Calculated properties

According to r²SCAN, tetragonal MoGeSi (I4mm, No. 107) has a bulk modulus B of 196 GPa.

At the G0W0 with spin-orbit coupling level, kyawthuite (BiSbO$_4$) (C2/c, No. 15) shows a calculated bandgap energy of 4.43 eV.

According to r²SCAN, a (411)-oriented surface of cubic Ti$_4$As$_3$ (I-43d, No. 220) has a surface energy γ of 1.40 J m⁻².

At the r²SCAN+rVV10 level, monoclinic Sc$_2$GeTe$_4$ (C2/m, No. 12) shows a crystal elongation from the Wulff construction of 1.13, a particle flatness (Wulff model) of 1.9, an area fraction of the dominant facet family in the Wulff shape of 44 %, an average surface energy γ$_{avg}$ of the Wulff particle of 0.38 J m⁻², a formation energy ΔE$_f$ for a 5 nm crystallite of -0.896 eV per atom and an equilibrium crystal shape (ECS) sphericity Ψ of 0.82.

At the HSE level, tetragonal WP$_2$O$_7$ (I-42d, No. 122) shows a calculated bandgap energy of 0.00 eV.

At the r²SCAN+rVV10 level, trigonal BeCO$_3$ (P3$_1$21, No. 152) shows a mean atomic volume of 8.6 Å³/atom.

According to r²SCAN, the point defect H$_{i}$ in orthorhombic Zn$_2$Pt$_5$Ge (Pbam, No. 55) has an E$_{bind}$ (single H interstitial) of -0.76 eV, a volume change on inserting one H atom of 3.8 Å3 and a change in total magnetic moment of the cell on adding one H atom of 0.00 μB.

At the r²SCAN level, ScRhO3 (R32) shows a net magnetization of 0.00 μB per atom.

At the r²SCAN level, the (110) surface of MnSiN2 (Pna21) (remark: may be polar) shows a surface energy γ of 2.04 J m⁻².

At the r²SCAN level, a (041)-oriented surface of orthorhombic Ir$_5$Ge$_3$ (Pbam, No. 55) shows an E$_{vac}$ − E$_F$ of 5.02 eV.

At the r²SCAN level, a (011)-oriented surface of orthorhombic Co$_3$B (Pnma, No. 62) shows an E$_{vac}$ − E$_F$ of 4.75 eV.

At the r²SCAN level, tetragonal BiGa$_2$CaBa$_4$ (I4/mcm, No. 140) shows a mean atomic volume of 39.9 Å³/atom.

According to r²SCAN, cubic Zn$_2$O$_4$Se (P2$_1$3, No. 198) has a mean atomic volume of 13.1 Å³/atom.

According to r²SCAN0, cubic Nd$_2$O$_3$ (Ia-3, No. 206) (remark: 4f moments left out) has a net magnetization of 0.00 μB per atom.

At the r²SCAN+rVV10 level, tetragonal Cu$_2$Pd$_{12}$Hf$_2$I$_3$ (P-4m2, No. 115) shows a bulk modulus B of 97 GPa.

According to r²SCAN, rhombohedral Ga$_3$O$_{19}$N$_7$ (R3, No. 146) has a bulk modulus B of 11 GPa.